{"formula": "Al2 N1 P1(110) slab", "sg": "Pmc21", "case": "12.0 Å film", "xc": "LDA", "remark": "doubtful: it includes the strain energy of another functional's geometry", "E_surf [J/m²]": 1.00}
{"formula": "YFeF6", "sg": "Fm-3m", "case": "(110) surface, 8.7 Å film", "xc": "PBEsol", "E_surf [J/m²]": 1.02}
{"formula": "Ga2 Ni5 Si1(100) slab", "sg": "I4/mmm", "case": "3.6 Å film", "xc": "r2SCAN", "E_surf [J/m²]": 1.76}
{"formula": "Ta1 W5(110) slab", "sg": "C2/m", "case": "6.0 Å film", "xc": "HSE06", "remark": "doubtful: it includes the strain energy of another functional's geometry", "E_surf [J/m²]": 4.22}
{"formula": "Mg1 P1 Sn1(0001) slab", "sg": "R-3m", "case": "9.1 Å film", "xc": "PBEsol", "E_surf [J/m²]": 0.33}
{"formula": "Al5 Co4 V1(101) slab", "sg": "P4/mmm", "case": "5.5 Å film", "xc": "PET-OMat-S (machine-learned potential)", "E_surf [J/m²]": 2.46}
{"formula": "Ni5 Pd1(10-10) slab", "sg": "P-3m1", "case": "8.8 Å film", "xc": "r2SCAN", "E_surf [J/m²]": 2.04}
{"formula": "Na2CN2", "sg": "C2/m", "case": "(010) surface, 4.9 Å film", "xc": "HSE06", "E_surf [J/m²]": 0.29}
{"formula": "Al3 Ca3 Pt1 Sn2(10-10) slab", "sg": "P-62m", "case": "12.5 Å film", "xc": "vdW-DF3-opt1", "remark": "doubtful: it includes the strain energy of another functional's geometry", "E_surf [J/m²]": 1.01}
{"formula": "Ag2 Bi1 In3(110) slab", "sg": "Fmm2", "case": "7.4 Å film", "xc": "r2SCAN", "E_surf [J/m²]": 0.44}
{"formula": "Au5 Ca4 In1(110) slab", "sg": "P4/mmm", "case": "7.6 Å film", "xc": "r2SCAN", "E_surf [J/m²]": 0.63}
{"formula": "As1 Pd1 Sr1(11-20) slab", "sg": "P63/mmc", "case": "8.5 Å film", "xc": "HISS", "remark": "doubtful: it includes the strain energy of another functional's geometry", "E_surf [J/m²]": 1.03}
{"formula": "Ag2 Cu3 In1(010) slab", "sg": "Cm", "case": "9.1 Å film", "xc": "SevenNet-l3i5 (machine-learned potential)", "E_surf [J/m²]": 0.97}
{"formula": "Ag1 Al1(001) slab", "sg": "P21/m", "case": "6.6 Å film", "xc": "r2SCAN", "E_surf [J/m²]": 0.86}
{"formula": "Mo3 Nb2 W2(100) slab", "sg": "C2/m", "case": "14.9 Å film", "xc": "r2SCAN", "E_surf [J/m²]": 3.29}
{"formula": "Se4 Sr5 Te1(100) slab", "sg": "I4/m", "case": "9.9 Å film", "xc": "GAM", "remark": "doubtful: it includes the strain energy of another functional's geometry", "E_surf [J/m²]": 0.44}
{"formula": "Al1 Au4 Mg1 Zn2(10-10) slab", "sg": "R-3m", "case": "5.2 Å film", "xc": "PET-OMat-S (machine-learned potential)", "E_surf [J/m²]": 0.54}
{"formula": "Pd3CuGa2", "sg": "Ibam", "case": "(010) surface, 19.7 Å film", "xc": "MACE-MPA-0 (machine-learned potential)", "E_surf [J/m²]": 0.95}
{"formula": "Pd4 Si1(101) slab", "sg": "P4/nbm", "case": "9.1 Å film", "xc": "HISS", "remark": "doubtful: it includes the strain energy of another functional's geometry", "E_surf [J/m²]": 1.38}
{"formula": "Ir (iridium)", "sg": "P63/mmc", "case": "(0001) surface plane, 15.5 Å film", "xc": "HISS", "remark": "doubtful: it includes the strain energy of another functional's geometry", "E_surf [J/m²]": 3.20}
{"formula": "Au2ZnAl2", "sg": "Pmmn", "case": "(010) surface, 4.3 Å film", "xc": "SOGGA", "remark": "doubtful: it includes the strain energy of another functional's geometry", "E_surf [J/m²]": 1.12}
{"formula": "alpha-magnesium sesquicarbide(100) slab", "case": "15.8 Å film", "xc": "PBEsol+D3(BJ)", "remark": "doubtful: it includes the strain energy of another functional's geometry", "E_surf [J/m²]": 1.73}
{"formula": "TiNbMo2N4", "sg": "P-6m2", "case": "(11-20) surface, 7.1 Å film", "xc": "vdW-DF-cx", "remark": "doubtful: it includes the strain energy of another functional's geometry", "E_surf [J/m²]": 3.16}
{"formula": "LiScSi2O6 clinopyroxene(001) slab", "sg": "C2/c", "case": "7.5 Å film", "xc": "rigid-ion Morse (force field)", "E_surf [J/m²]": 1.82}